Q: What does r2SCAN give for Ge on Si's site next to interstitial Fe in diamond cubic Si [Fd-3m] (net spin 3 μB at charge +1 and 2 μB at charge 0) (remark: the pair isn't bound at some charges; such energies were too low in their lab check)?
A: The vertical PL energy, conduction band electron captured by the defect at q = +1 is 0.52 eV, the vertical excitation energy from the defect level to the CBM, initial charge state 0 is 0.68 eV, the vertical optical emission energy, defect to valence band, charge 0 before capture is 0.09 eV and the E_opt (vertical), hole photoionization to the valence band from charge +1 is 0.25 eV.

Q: What does HSE06 give for a phosphorus-on-silicon substitution adjacent to a nitrogen-site vacancy in β-Si₃N₄ (on the N site with 3 Si neighbours at a mean 1.74 Å, net spin 1 μB at charge -1 and 0 μB at charge -2) (remark: one charge is never the lowest (negative U); such energies were too low in their lab check)?
A: The vertical PL energy, conduction band electron captured by the defect at q = -1 is 0.24 eV, the vertical excitation energy from the defect level to the CBM, initial charge state -2 is 2.95 eV, the vertical optical emission energy, defect to valence band, charge -2 before capture is 2.82 eV and the E_opt (vertical), hole photoionization to the valence band from charge -1 is 5.53 eV.

Q: What does HSE06 give for a rhenium-on-aluminum substitution in wurtzite AlN (net spin 0 μB at charge +4 and 1 μB at charge +3) (remark: an unsure charge correction; such energies were too low in their lab check)?
A: The vertical PL energy, conduction band electron captured by the defect at q = +4 is 4.73 eV and the E_opt (vertical), hole photoionization to the valence band from charge +4 is 0.87 eV.

Q: What does HSE06 give for a nitrogen-on-oxygen substitution adjacent to a nitrogen-on-oxygen substitution in baddeleyite-type HfO₂ (on the O site with 3 Hf neighbours at a mean 2.08 Å and the O site with 3 Hf neighbours at a mean 2.08 Å, net spin 1 μB at charge +3 and 2 μB at charge +2, in a metastable form at charge +3) (remark: it has rearranged away from the named sites; the spin is unsure; such energies were too low in their lab check)?
A: The vertical PL energy, conduction band electron captured by the defect at q = +3 is 2.44 eV and the vertical excitation energy from the defect level to the CBM, initial charge state +2 is 5.12 eV.

Q: What does HSE06 give for a zinc-on-silicon substitution in zincblende SiC (net spin 1 μB at charge -1 and 0 μB at charge -2) (remark: such energies were too low in their lab check)?
A: The vertical PL energy, conduction band electron captured by the defect at q = -1 is 0.49 eV, the vertical excitation energy from the defect level to the CBM, initial charge state -2 is 1.24 eV, the vertical optical emission energy, defect to valence band, charge -2 before capture is 0.98 eV and the E_opt (vertical), hole photoionization to the valence band from charge -1 is 1.73 eV.

Q: What does DD-r2SCAN give for W on Hf's site next to interstitial H in HfZrO4 [Pc] (net spin 0 μB at charge +3 and 1 μB at charge +2) (remark: the pair isn't bound at some charges; the host also self-traps holes; such values missed their lab check)?
A: The vertical optical emission energy, defect to valence band, charge +2 before capture is 2.17 eV and the E_opt (vertical), hole photoionization to the valence band from charge +3 is 4.21 eV.

Task: estimate the HISS result for a zinc-on-gallium substitution adjacent to a gallium-site vacancy in wurtzite GaN [P6₃mc, No. 186] (net spin 3 μB at charge -1 and 2 μB at charge -2) (remark: the spin is unsure; the pair isn't bound at some charges; such values missed their lab check).
Answer: vertical PL energy, conduction band electron captured by the defect at q = -1 1.24 eV, vertical excitation energy from the defect level to the CBM, initial charge state -2 2.64 eV, vertical optical emission energy, defect to valence band, charge -2 before capture 1.42 eV and E_opt (vertical), hole photoionization to the valence band from charge -1 2.82 eV

Q: What does HSE06 give for a calcium-on-gallium substitution adjacent to an oxygen-site vacancy in beta-Ga₂O₃ (on the Ga site with 4 O neighbours at a mean 1.84 Å and the O site with 3 Ga neighbours at a mean 1.91 Å, net spin 2 μB at charge +3 and 1 μB at charge +2) (remark: such energies were too low in their lab check)?
A: The vertical PL energy, conduction band electron captured by the defect at q = +3 is 2.61 eV.

Q: What does r2SCAN give for a gold-on-aluminum substitution in α-Al₂O₃ [R-3c, No. 167] (net spin 2 μB at charge 0 and 1 μB at charge -1) (remark: such energies were too low in their lab check)?
A: The vertical PL energy, conduction band electron captured by the defect at q = 0 is 2.72 eV, the vertical excitation energy from the defect level to the CBM, initial charge state -1 is 5.35 eV, the vertical optical emission energy, defect to valence band, charge -1 before capture is 1.80 eV and the E_opt (vertical), hole photoionization to the valence band from charge 0 is 4.43 eV.